Computed values

tetragonal BaZrN2 (P4/nmm) (temp. 600 K) was studied in r2SCAN, where its lattice thermal conductivity (a) equals 3.0 W/(m K), its lattice thermal conductivity (b) equals 3.0 W/(m K) and its lattice thermal conductivity (c) equals 1.7 W/(m K).
half-Heusler ZrCoAs (temp. 600 K) was studied in r2SCAN, where its lattice thermal conductivity equals 11 W/(m K), its isotopically pure lattice thermal conductivity equals 11 W/(m K), its lattice thermal conductivity in 100 nm grains equals 8.6 W/(m K), its lattice thermal diffusivity equals 4.3 mm²/s, its isochoric heat capacity equals 2.49 MJ/(m³ K) and its heat capacity weighted anharmonic linewidth percent of frequency equals 0.97.
Within r2SCAN, trigonal AgAsSeO6 (P312) (temp. 300 K) is found to have a lattice thermal conductivity (a) of 8.2 W/(m K), a lattice thermal conductivity (b) of 8.2 W/(m K) and a lattice thermal conductivity (c) of 1.3 W/(m K).
Within r2SCAN, RbLaW2O8 (C2/m) (at 300 K) is found to have a lattice thermal conductivity (a) of 2.3 W/(m K), a lattice thermal conductivity (b) of 2.4 W/(m K) and a lattice thermal conductivity (c) of 2.4 W/(m K).
Within r2SCAN, SnP2O7 (P21/c) (at 600 K) is found to have a lattice thermal conductivity of 1.5 W/(m K), an isotopically pure lattice thermal conductivity of 1.5 W/(m K), a lattice thermal conductivity in 100 nm grains of 1.4 W/(m K), a lattice thermal diffusivity of 0.59 mm²/s, an isochoric heat capacity of 2.57 MJ/(m³ K) and a heat capacity weighted anharmonic linewidth percent of frequency of 6.0.
trigonal barium manganese tantalate (P-3m1) (temp. 600 K) was studied in r2SCAN+U, where its lattice thermal conductivity (a) equals 2.6 W/(m K), its lattice thermal conductivity (b) equals 2.6 W/(m K) and its lattice thermal conductivity (c) equals 2.1 W/(m K).
B3 aluminum arsenide (temp. 600 K) was studied in r2SCAN, where its lattice thermal conductivity equals 41 W/(m K), its isotopically pure lattice thermal conductivity equals 41 W/(m K), its lattice thermal conductivity in 100 nm grains equals 17 W/(m K), its lattice thermal diffusivity equals 23 mm²/s, its isochoric heat capacity equals 1.75 MJ/(m³ K) and its heat capacity weighted anharmonic linewidth percent of frequency equals 0.74.
trigonal NiTiTeO6 (P-31c) (temp. 600 K) was studied in r2SCAN+U, where its lattice thermal conductivity (a) equals 3.9 W/(m K), its lattice thermal conductivity (b) equals 3.9 W/(m K) and its lattice thermal conductivity (c) equals 3.4 W/(m K).